PBEsol predicts that a (110)-oriented surface of Ti₃Pd₅ (space group P4/mmm) has a surface formation energy of 1.7 J m-2.

r2SCAN gives a (101̄2)-oriented surface of Y₃SnN₂ (space group P6₃/mmc) a surface formation energy of 1.3 J m-2.

r²SCAN+rVV10 gives a (010)-oriented surface of Ba₄P₂O (space group Cmce) a surface formation energy of 0.6 J m-2.

r2SCAN predicts that a (112̄0)-oriented surface of ErMgAu (space group P6̄2m) has a surface formation energy of 1.1 J m-2.

r2SCAN predicts that a (001)-oriented surface of Lu₂Fe₂P₂N (space group C2/m) has a surface formation energy of 1.0 J m-2.

r2SCAN predicts that a (221)-oriented surface of PbSn₇ (space group P4̄3m) has a surface formation energy of 0.6 J m-2.

r2SCAN predicts that a (102)-oriented surface of CuGeAsS (space group I2₁2₁2₁) has a surface formation energy of 0.5 J m-2.

r2SCAN gives a (110)-oriented surface of Sc₂MgGe₂ (space group P4/mbm) a surface formation energy of 1.4 J m-2.

r2SCAN gives the (041) surface of Mn2FeSn3 (space group Cmmm) a surface formation energy of 1.1 J m-2.

r2SCAN gives a (010)-oriented surface of ScSF (space group Cmcm) a surface formation energy of 0.3 J m-2.

r2SCAN gives a (111)-oriented surface of HgMoO₄ (space group C2/c) a surface formation energy of 0.3 J m-2.

r2SCAN gives the (100) surface of Sr4FeO6 (space group C2/c) a surface formation energy of 0.9 J m-2.

r²SCAN+rVV10 predicts that the (100) surface of Mg2SiSe4 (space group Pnma) has a surface formation energy of 0.5 J m-2.

r2SCAN gives a (202̄3)-oriented surface of Ta₂Cr₃Si (space group P6₃/mmc) (no spin) a surface formation energy of 3.5 J m-2.

r²SCAN+rVV10 predicts that a (210)-oriented surface of ScRhGe (space group Pnma) has a surface formation energy of 1.9 J m-2.

r2SCAN predicts that a (101̄1)-oriented surface of AlB2-type LuB₂ has a surface formation energy of 2.2 J m-2.

r2SCAN gives a (111)-oriented surface of Mg₃₆TcIr₁₇ (space group P4/mmm) a surface formation energy of 1.7 J m-2.

r2SCAN predicts that a (151)-oriented surface of NdCoSi₂ (space group Cmcm) (no spin) has a surface formation energy of 1.6 J m-2.

PBEsol gives a (201)-oriented surface of B20 CoSi (no spin) a surface formation energy of 2.4 J m-2.

r2SCAN gives a (100)-oriented surface of ScMnPt₂ (space group P4/mmm) a surface formation energy of 1.7 J m-2.

r²SCAN+rVV10 predicts that a (112̄0)-oriented surface of Cd₅TeSe₄ (space group P3m1) has a surface formation energy of 0.4 J m-2.

r²SCAN+rVV10 predicts that a (103)-oriented surface of BaCu₂O₂ (space group I4₁/amd) has a surface formation energy of 0.9 J m-2.

r²SCAN+rVV10 gives the (001) surface of Hg8Cd3MoTe12 (space group P1) a surface formation energy of 0.3 J m-2.

r2SCAN gives a (011)-oriented surface of Na₂TeO₃ (space group P2₁/c) a surface formation energy of 0.2 J m-2.

r2SCAN predicts that a (111)-oriented surface of Tl₂AsSe (space group P4/mmm) has a surface formation energy of 0.2 J m-2.

r²SCAN+rVV10 gives the (010) surface of CaMgO2 (space group Pmmn) a surface formation energy of 0.9 J m-2.

PBEsol predicts that a (101)-oriented surface of SrPdGa₃ (space group Cmcm) has a surface formation energy of 1.1 J m-2.

r²SCAN+rVV10 predicts that a (111)-oriented surface of Ga₇AlSb₈ (space group F4̄3m) (remark: may be polar) has a surface formation energy of 0.9 J m-2.

r2SCAN predicts that a (112̄1)-oriented surface of Sm₂RhGe₃ (space group P6/mmm) has a surface formation energy of 1.2 J m-2.

r2SCAN predicts that a (112̄3)-oriented surface of Hg₅Te₄Se (space group R3m) has a surface formation energy of 0.2 J m-2.

r2SCAN gives the (11-21) surface of Sr3Fe3TaSi2O14 (space group P321) (remark: may be polar) a surface formation energy of 1.1 J m-2.

r2SCAN predicts that a (110)-oriented surface of FeN (space group F4̄3m) has a surface formation energy of 1.7 J m-2.